Calculated properties

PBEsol on r2SCAN+rVV10 geometries run on free-standing (010) slab of polar orthorhombic (Pca21) Hf0.5Zr0.5O2 with 6 cation layers, polar axis c, Hf and Zr in alternate planes, with 1 NH3 taken up on each face per 27 Å² cell (remark: not checked against measurements; the bare film is only metastable) finished: energy change from the bare film (per NH3 taken up, negative if favorable) = -1.526 eV